DFT results

Crystal, Case, Theory, Remark, Result
otherwise hydrogen-covered silicon (001)-(2×1) surface, "reaction Ge2H6(g) → GeH3* + GeH3* (dissociative adsorption) at neighbouring atoms of two dimers in one row (bare Ge and bare Ge), surface cell area 2.36 nm²", transition-state theory on rev-vdW-DF2//r2SCAN+rVV10, r2SCAN+rVV10 missed its lab check on barriers, "log10 r (r in s⁻¹ per free site), from the gas phase at 1 Torr and 400 °C 1.3; log10 r (r in s⁻¹ per free site), from the gas phase at 1 Torr and 600 °C 1.4; log10 r (r in s⁻¹ per free site), from the gas phase at 1 Torr and 800 °C 1.4; log10 r (r in s⁻¹ per free site), from the gas phase at 1 Torr and 1000 °C 1.5; log₁₀ of the first-order rate constant for reaction from the adsorbed state, in s⁻¹, at 400 °C 8.0; log₁₀ of the first-order rate constant for reaction from the adsorbed state, in s⁻¹, at 600 °C 8.9"
C2H6* on rutile TiO2(110) fluorinated with 5.2 on-top and 5.2 bridging F per nm², "not dissociated, surface concentration 0.87E14 cm-2", rev-vdW-DF2//r2SCAN+rVV10, "not checked against measurements; depends on the slab's thickness; the surface is metastable, as it has a lower form", Ead (negative values indicate attraction to the surface) -0.17 eV
aqueous cleavage of the Si-Cl bond of Si(OSiH3)2(OH)-Cl (a cluster model of SiO2 with leftover Cl) by F⁻, "explicit solvation by 3 further H2O, 1 mol dm⁻³ etchant, direct mechanism involving no adduct, as an alternative to the lowest route found", ωB97M-V/C-PCM//B3LYP-D4, this method missed its lab check, ΔG‡ at 25 °C (maximum rise in G from the reactants or any prior minimum) 37.3 kJ mol⁻¹
TiN(001)/a-Al2O3/TiN(001) (+5.2 O/nm²), N atom (bonded to 6 Ti at 1.97 to 2.55 Å; 2.2 Å from the defect's centre; 1.9 Å into the electrode from the electrode's outer plane) at interstitial O (3.2 Å into the electrode from the electrode's outer plane) in a stack, r2SCAN, "one small model of the interface; the stack has a lower, rebuilt form", ground-state Bader charge of N -1.61 e
gas-phase reaction CH3CHCHC(CH3)O → CH3C(O)CHCHCH2 + H, -, RPBE//PBE0-D3(BJ), not checked against measurements, ΔrH(298 K) 322.9 kJ mol⁻¹
reaction Ir(EtCp)(cod)* + O* → Ir(cod)* + cyclo[C(CH2CH3)(O)CHCHCHCH]* on Ir(111) precovered with 5.0 O per nm², "1.61 nm² cell, cod: 1,5-cyclooctadiene", RPBE//rev-vdW-DF2, "only an estimate, as no saddle converged; DFT didn't follow the whole path", Ea relative to separately adsorbed reactants 2.40 eV
a-In–Ga–Zn–O with cation ratio In:Ga:Zn = 1:4:1, "Ga atom (bonded to 4 O; 2.67 Å from the defect) at interstitial H (charge -1; as H on metal; nearest metals Ga at 1.6 Å, Zn at 2.5 Å, Ga at 2.7 Å, In at 2.9 Å and In at 3.3 Å)", HSE06 on r2SCAN geometries, such values missed their lab check; a learned potential made the glass; usually not the lowest form at this charge, C_Q (e²qQ/h) of ⁷¹Ga 22.1 MHz
gas-phase reaction Si(OCH3)3(CH2CH2CH3) + Si(O)(OSiH3)3 → Si(OCH3)3(CH2CH2CH2) + Si(OH)(OSiH3)3, "second reactant: a molecular model of a non-bridging oxygen, which is an Si-O radical; surface modeled: silica", ωB97X-D3(BJ), -, activation entropy at 298 K and 1 bar relative to the separated reactants on the doublet surface -225.7 J/(mol K); ZPE(TS) − ΣZPE(isolated reactants) for the doublet path -1.6 kJ mol⁻¹
reaction TaBr* + H* → Ta* + HBr* on N-terminated ε-TaN(10-11), -, harmonic transition-state theory on rev-vdW-DF2, "this method missed its lab check on barriers; a much lower path may exist; no saddle, and the path may rise further", "lg(kf/s⁻¹) at 200 °C, site-normalised, unit coverages -29.1; lg(kf/s⁻¹) at 300 °C, site-normalised, unit coverages -21.5; lg(kf/s⁻¹) at 400 °C, site-normalised, unit coverages -16.1; 300 °C reverse rate constant per site at unit coverages, log10(k/s⁻¹) 5.1"
"Pca2_1 Hf0.5Zr0.5O2:Mo with 12.5% Mo and 6.25% charge-compensating vacancies, both on the cation sublattice", "σ = 0, Zr14Hf12Mo4O64 SQS (one configuration), homogeneous P reversal through P4_2/nmc", r2SCAN+rVV10, the tetragonal structure is distorted, transition-state cell volume normalised by the number of cation sites 33.61 Å3; calculated energy gap (at the transition state) 2.00 eV
polar orthorhombic (Pca21) Hf0.5Zr0.5O2 with Pb on 3.12% of the cation sites and compensating vacancies on 1.56% of the O sites, "stress-free, one quasi-random Zr16Hf15PbO63 cell", r2SCAN+rVV10, -, mean qB(Pb) 1.37 e; mean qB(Hf) 2.73 e; mean qB(Zr) 2.69 e; mean qB(O) -1.35 e
substitutional O on the Si site 4.6 Å below the Si/Ti-terminated C54-TiSi2(131) surface, "off-site relaxation of O, indices for a cell with a < b < c", RPBE on rescaled rev-vdW-DF2 geometries, the same calculation in rev-vdW-DF2 missed its lab check on pure metals, formation energy of substitutional O on the Si site relative to H2O(g) − H2(g) and Si(s) 2.13 eV